{"compound": "trigonal Ta₄CSb₂P", "space_group": "P3̄m1, No. 164", "method": "LAK", "mean atomic volume [Å3/atom]": 18}